Simulation summary

[r²SCAN] InGaZnO₄ in the amorphous state, O atom (bonded to 2 In and 1 Ga; to 2 In, 1 Ga and 1 Zn without the defect; 2.73 Å from the defect) at an O vacancy (charge +2; the missing O was bonded to 2 In, 1 Ga and 1 Zn; nearest metals In at 2.3 Å, Zn at 2.4 Å, In at 2.5 Å, Ga at 2.8 Å and Zn at 3.3 Å) (remark: such values missed their lab check; a learned potential made the glass): quadrupole coupling C_Q of ¹⁷O = 3.05 MHz, field-gradient asymmetry η = 0.83